DFT results

AlCo2Si, film, in (110) orientation,, roughly 8 angstroms thick, using the ordered phase's crystallographic axes, outermost aluminum atoms replaced by gallium; DFT-PBEsol; mean NN distance: 2.351 Å; vertical distance between the top and bottom atoms: 5.931 Å; distance from a substituent to the closest unsubstituted atom of the slab: 2.535 Å
Hf2SnS5Se [P3m1], Br substituting for Se, 1 in 4; mBEEF (remark: doubtful); net magnetic moment of the simulation cell (spin only): 0.232 μ_B; maximum site-projected spin moment: 0.043 μ_B
Al2Ga6P7Sb [P1], Zn replacing Al (next to 2 P and 2 Sb), 1 out of 4; DFT-r2SCAN (remark: doubtful); ΔE_sub: 0.59 eV
Mo6Ta2Ti(11-20) surface [P-31m], slab thickness = 7.7 Å; BEEF-vdW; E_vac − EF: 4.22 eV
SnMnSb2O8(010) surface [Cmmm], slab thickness = 3.4 Å; DFT (LDA) (remark: not the ground state); E_vac − EF: 6.25 eV
Cu2CaAs2 [P4/nmm]; HSEsol; average DOS within approximately ±0.2 eV of the Fermi level: 0.230 states/eV per atom
Sn3SrBa4O12 [Im-3m], neutral Sr antisite on the Ba site, 40-atom simulation cell, with respect to the elemental phases; DFT-PBEsol; formation energy E_f: 0.42 eV
MoTaSe3Te [Cm]; r²SCAN+rVV10; average DOS within approximately ±0.4 eV of the Fermi level: 0.316 states/eV per atom
Co3MoSi3Ge [P1]; PET-OMat-S (machine-learned potential); cell volume per atom: 12.5 A^3/atom
AlPtCoTi [R3m], Au replacing Pt, 1 out of 8; DFT-PBEsol; a: 4.265 Å; cell parameter along the c axis: 10.44 Å; average distance from the dopant site to its 8 nearest neighbors: 2.637 Å; atomic volume change ΔΩ/Ω0: 0.620 %
SnMg4GeO8 [F-43m]; DFT-PBEsol; average high-frequency dielectric constant: 3.593; long-wavelength index of refraction (isotropic average): 1.895; optical anisotropy Δn (ne − no): 0.000
Y3PS2 [C2/m]; PET-MAD-S 1.6 (machine-learned potential); ΔEf: -2.20 eV atom⁻¹